Simulation summary

GGA-PBEsol gives Ta2NbRu3 (P4/mmm) a bulk modulus of 248 GPa.